Simulation summary

oxygen vacancy (V_O) in low-density amorphous InGaZnO4 (ρ = 5.53 g/cm³) by HSE06 (relaxed in HSE06) (remark: a learned potential made the glass; probably too shallow; leaves out levels buried in the valence band; some of its traps are shallow in r2SCAN, and may ionise in a larger cell) => σ of the occupied KS defect level over sites, charge 0 0.30 eV
a-In-Ga-O (In:Ga = 1:2) containing an H_i defect by HISS (remark: a learned potential made the glass; not checked against measurements; leaves out levels buried in the valence band; some of its traps are shallow in r2SCAN, and may ionise in a larger cell) => standard deviation over sites of the filled Kohn-Sham defect level (charge -1, as a hydroxyl beside two trapped electrons) 0.48 eV